Calculated properties

## In0.125Al0.6875Ga0.1875P/In0.125Al0.875As0.9375P0.0625, strained to In0.25Ga0.75P (110)
HSE06 with spin–orbit coupling results
conduction band lineup (second layer measured from the first layer): -0.113 eV
valence band lineup (first layer measured from the second layer): -0.553 eV
calculated energy gap of the first layer: 2.20 eV
calculated energy gap of the second layer: 1.53 eV

## germanium/InGaP (50% In), strained to GaAs (110)
HSE06 with spin–orbit coupling results
remark: this method failed a lab check: barrier for electrons
conduction band lineup (second layer measured from the first layer): 0.234 eV

## In0.25Al0.1875Ga0.5625As/Al0.875Ga0.125As0.75P0.25, strained to GaAs (001)
HSE06 with spin–orbit coupling results
conduction band lineup (second layer measured from the first layer): 0.0857 eV
valence band lineup (first layer measured from the second layer): 0.582 eV
calculated energy gap of the first layer: 1.26 eV
calculated energy gap of the second layer: 1.93 eV

## AlAsP (18.75% P)/AlGaAs (75% Al), strained to GaAs (001)
HSE06 with spin–orbit coupling results
conduction band lineup (second layer measured from the first layer): 0.224 eV
valence band lineup (first layer measured from the second layer): -0.222 eV
calculated energy gap of the first layer: 1.96 eV
calculated energy gap of the second layer: 1.96 eV

## indium phosphide/InGaAs (50% In), strained to InAs0.25P0.75 (001)
HSE06 with spin–orbit coupling results
conduction band lineup (second layer measured from the first layer): -0.316 eV
valence band lineup (first layer measured from the second layer): -0.425 eV
calculated energy gap of the first layer: 1.30 eV
calculated energy gap of the second layer: 0.555 eV

## Ge/Si0.09375Ge0.90625 on Ge(001)
HSE06 with spin–orbit coupling results
conduction band lineup (second layer measured from the first layer): 0.000381 eV
valence band lineup (first layer measured from the second layer): 0.0604 eV
calculated energy gap of the first layer: 0.716 eV
calculated energy gap of the second layer: 0.776 eV

## PbTiO3/LaGaO3 on K0.5Ag0.5Ta0.75Sb0.25O3(001)
a dielectric-dependent hybrid with spin–orbit coupling results
remark: this method failed a lab check: barrier for electrons
conduction band lineup (second layer measured from the first layer): 2.02 eV

## In0.125Al0.25Ga0.625Sb/InAlSb (12.5% In), strained to GaSb (001)
HSE06 with spin–orbit coupling results
conduction band lineup (second layer measured from the first layer): 0.262 eV
valence band lineup (first layer measured from the second layer): 0.268 eV
calculated energy gap of the first layer: 0.821 eV
calculated energy gap of the second layer: 1.35 eV